Calculated properties

According to DD-PBE0 on HSE06 geometries, chlorine at the carbon position in 3C-SiC (space group F-43m) (3C polytype, charge +2, spin 1/2, about Td symmetry, nucleus: Cl with 4 Si at 2.30 to 2.31 Å, part of the defect, 2.3 Å from the atom with the most spin) (remark: the cell is far too small for this state) has a quadrupole coupling eQVzz/h of ³⁵Cl of 0.00 MHz and a net spin on the atom (in its Voronoi cell) of 0.011 electrons.